DFT results

According to RPBE, the MnP-type NiSi (111) twin boundary with S in place of Si (0.88 solute atoms per nm²) (remark: not checked against measurements) has an energy of segregation from the same kind of site in bulk NiSi to the most stable site (negative if bound) of -0.49 eV.